Simulation summary

With optB88-vdW//rev-vdW-DF2, we obtain for the reaction Mo(N(CH3)2)* → Mo(CH3NCH2)* + H* on Mo(321) (remark: the same calculation in rev-vdW-DF2 missed its lab check) an Ea from the adsorbed reactant of 0.48 eV.
Calculations on C6* chain formation from the C6* ring on ruthenium (10-15) (chain-C6: a chain of bare carbon atoms, ring-C6: a ring of bare carbon atoms) with rev-vdW-DF2 (remark: this method missed its lab check) yield an Ea from the adsorbed reactant of 0.40 eV.